BaScSi(100) slab [P4/nmm, #129], 9.5-Å-thick slab by DFT-LDA → work function 1.99 eV
TiAl6(100) slab [C2/m, #12], 14.2-Å-thick slab by HSE → work function 3.85 eV
Ta6W5Al [Immm], (001) surface, 13.6 Å film by GGA-PBEsol → work function 5.02 eV
Zr3Mn2Au [P4/mmm], (110) surface, 4.5 Å film by GGA-PBEsol → work function 3.46 eV
MnIr4(110) slab [I4/m, #87], 8.5-Å-thick slab by PBEsol+SOC (remark: not the ground state) → work function 5.23 eV
Sc3Zn4Si2 [P-62m], (10-10) surface, 16.7 Å film by DFT-LDA → work function 3.20 eV
ordered InAs0.2Sb0.8(11-20) slab [R-3m, #166], 8.4-Å-thick slab by rev-vdW-DF2 → work function 4.66 eV
TiTaNbMo6(100) slab [Fmm2, #42], 9.1-Å-thick slab by r²SCAN → work function 4.62 eV